DFT results

At the MGGAC level, BaIrO2 (Cmcm, orthorhombic) (+1% biaxial strain in the (010) plane) shows a DOS near EF (about ±0.2 eV) of 0.410 states/eV per atom.
At the HSE level, PtRu (R-3m, rhombohedral) shows a DOS near EF (about ±0.2 eV) of 0.908 states/eV per atom and an average vF of 6.395 10⁵ m/s.
According to DFT-LDA, CrMnPd6 (P4/mmm) has a DOS near EF (about ±0.2 eV) of 1.280 states/eV per atom, a spin polarization P close to the Fermi level of 44.39 % and a largest atomic spin magnetic moment of 3.580 μB.
According to r²SCAN, ZrGaSn2 (I4/mmm, tetragonal) has a DOS near EF (about ±0.2 eV) of 0.638 states/eV per atom and an average vF of 4.830 10⁵ m/s.
At the HSE12s level, SrIn (Cmcm) shows a DOS near EF (about ±0.2 eV) of 0.477 states/eV per atom, an average vF of 5.495 10⁵ m/s, a GH of 18.23 GPa, a Young's modulus (Voigt–Reuss–Hill average) of 44.56 GPa, a relative energy vs. the R-3m polymorph of -103.7 meV atom⁻¹ and a Hill-averaged Poisson ratio of 0.222.
At the HSE level, IrCuAl2 (Cmme, orthorhombic) (at 3 GPa) shows a DOS near EF (about ±0.2 eV) of 0.048 states/eV per atom.
At the HLE17 level, PtNb2Se6 (C2/m, monoclinic) (at 1 GPa) shows a DOS near EF (about ±0.2 eV) of 0.167 states/eV per atom.
At the mBEEF level, Sc2CoAs (Amm2, orthorhombic) (+2.4% biaxial strain in the (010) plane, other dimensions held) shows a DOS near EF (about ±0.2 eV) of 0.594 states/eV per atom and an average vF of 1.979 10⁵ m/s.
According to GGA-PBEsol, VPd5Si (P4/mmm) has a DOS near EF (about ±0.2 eV) of 0.654 states/eV per atom, a spin polarization P close to the Fermi level of 84.26 %, a GH of 82.62 GPa, a Young's modulus (Voigt–Reuss–Hill average) of 217.7 GPa, a C11 of 287.0 GPa and a C12 of 167.3 GPa.
At the BEEF-vdW level, NbRuCoPt (Pmmm, orthorhombic) (+3% biaxial strain in the (001) plane) shows a DOS near EF (about ±0.2 eV) of 0.975 states/eV per atom, an average vF of 3.010 10⁵ m/s, an elastic strain energy of 30.45 meV atom⁻¹ and a mean biaxial stress (tension positive) of 10.55 GPa.
At the BEEF-vdW level, Nb4GaC2As (P-6m2, hexagonal) shows a DOS near EF (about ±0.2 eV) of 0.371 states/eV per atom.
At the HSEsol level, Mg2HfPb (P4/mmm) shows a DOS near EF (about ±0.2 eV) of 0.340 states/eV per atom and an average vF of 7.384 10⁵ m/s.
At the r2SCAN+rVV10 level, Ag2O (R-3m) (+2.4% biaxial strain in the (0001) plane) shows a DOS near EF (about ±0.2 eV) of 0.618 states/eV per atom.
At the TPSS level, Zr3TaC2N2 (R-3m, rhombohedral) shows a DOS near EF (about ±0.2 eV) of 0.298 states/eV per atom.
According to r²SCAN, Hf4TiAl3 (Fmmm) (+4.5% biaxial strain in the (001) plane, other dimensions held) has a DOS near EF (about ±0.2 eV) of 1.006 states/eV per atom and a mean biaxial stress (tension positive) of 9.516 GPa.
At the GAM level, PdNi2B (Cmcm, orthorhombic) shows a DOS near EF (about ±0.2 eV) of 0.614 states/eV per atom.